First-principles data

Calculations on CNH2* dissociation into NH2* and C* on Ir(111) with RPBE//rev-vdW-DF2 (remark: not checked against measurements) yield an energy change of the surface reaction, each species adsorbed on its own of 0.62 eV.

Calculations on the reaction O-H* + Hf(NEtMe)4 → O-Hf(NEtMe)3* + HNEtMe (Hf(NEtMe)4 = tetrakis(ethylmethylamido)hafnium) at a full inhibitor layer of (dimethylamino)trimethylsilane (bound by SiMe3(NMe2) + H* → SiC3H9* + C2H7N; 2.5 per nm²), less one molecule per cell, on amorphous HfO2 with 6.7 OH per 100 Å² of surface (1.19 nm² surface unit cell) with r²SCAN+rVV10 (remark: not checked against measurements; one patch of a glass that a learned potential made) yield a reaction energy from the separated reactants to the adsorbed products of -1.69 eV and an E(separated products) − E(separated reactants) of -1.97 eV.

Calculations on Ta(NH2)I2* → TaI2* + NH2* on TaN(10-11) (ε phase, N-term.) with optB88-vdW//rev-vdW-DF2 (remark: this method puts whole depositions too far uphill) yield an energy change of the surface reaction, each species adsorbed on its own of -0.33 eV.

Calculations on the reaction Si-CH3 + H2 → Si-H + CH4 of one molecule with one Si-CH3 bond in methylated silica glass (SiCOH) with equal numbers of methyl groups and Si atoms (simulation cell Si22C22O33H66) (lowest of all such bonds tested) with r²SCAN on r²SCAN+rVV10 geometries (remark: the same calculation in r2SCAN+rVV10 missed its lab check on reaction energies; the glass is a bond-switching model) yield a reaction energy (relative to the gas-phase molecule and pristine glass, by-product in the gas phase, negative if exothermic) of -0.30 eV.

Calculations on the reaction TiF4* + Si* → TiF3* + SiF* on Si-terminated C49-TiSi2(021) (axes a < c < b) with optB88-vdW//rev-vdW-DF2 (remark: this method puts whole depositions too far uphill; the surface itself rearranges) yield an energy change of the surface reaction, each species adsorbed on its own of -1.07 eV.

With optB88-vdW//rev-vdW-DF2, we obtain for the reaction cod* → cyclo[CCH2CH2CHCHCH2CH2CH]* + H* on Rh(211) (cod: 1,5-cyclooctadiene) (remark: not checked against measurements) an energy change of the surface reaction, each species adsorbed on its own of -0.05 eV.

Calculations on the reaction OH* + EtOH → OEt* + H2O (EtOH = ethanol) on hydroxylated monoclinic ZrO2(-111) facet bearing 4.5 bridging OH groups per square nanometer (1.33 nm² surface unit cell) with optB88-vdW//r²SCAN+rVV10 (remark: not checked against measurements) yield a reaction energy from the separated reactants to the adsorbed products of -1.39 eV, an E(separated products) − E(separated reactants) of -0.17 eV and a desorption energy of the gaseous by-product of 1.22 eV.

With r²SCAN+rVV10, we obtain for the reaction [C6H6N]* + Mo(C6H6)2 → [C6H6N]Mo(C6H6)* + C6H6 at a full inhibitor layer of aniline (bound by aniline + OH* → C6H6N* + H2O; 4.5 per nm²) on amorphous Al2O3 with 7.2 OH per nm² (1.11 nm² cell) (remark: not checked against measurements; a structure isn't fully relaxed; one patch of a glass that a learned potential made; the slab has a lower form) a reaction energy from the separated reactants to the adsorbed products of 1.96 eV and an E(separated products) − E(separated reactants) of 2.20 eV.